First-principles data

## 4H-SiC (P63mc), P on C's site, 4H polytype, charge +1, on the C site with 4 Si at 1.89 Å, atom: P with 4 Si at 2.14 to 2.15 Å, part of the defect
r2SCAN ΔSCF results
remark: such values missed their lab check, which had only other elements
ΔEB(P 2p) relative to P_Si (q = +1): -3.04 eV
P 2p initial-state CLS vs. P_Si (q = +1): -2.96 eV
core-hole screening contribution to the P 2p binding-energy shift with respect to substitutional P_Si with charge +1: -0.08 eV

## InP, H in an interstitial position, charge -1, atom: P with 4 In at 2.53 to 2.56 Å, 3.0 Å from the defect
r2SCAN ΔSCF results
remark: such values missed their lab check, which had only other elements; one k-point can split like atoms by about 0.3 eV
P 2p core-electron binding energy shift (ΔCEBE) relative to the pristine lattice: -0.43 eV
initial-state component of the phosphorus 2p XPS chemical shift, referenced to the defect-free host: -0.42 eV
final-state contribution to the P 2p core-level shift relative to the perfect crystal: -0.01 eV